Calculated properties

Compound	Space group	System	Theory	Result
LiIn2SbTe2	I-4m2	-1.5% biaxial strain in the (110) plane	r2SCAN	ΔE vs. the undeformed cell 1.912 meV atom⁻¹; mean in-plane stress (negative in compression) -0.616 GPa
ordered CdS₀.₂₅Se₀.₅Te₀.₂₅	I-4, no. 82	-	PET-OMat-S (machine-learned potential)	compression modulus 44 GPa
barium strontium hafnium sulfide (BaSrHfS₄)	P2₁/m, no. 11	-	EV93	average electron effective mass 0.72 m_e
VMnAl2	F-43m	-1% uniaxial strain along [110]	HSE06	calculated E_gap 0.39 eV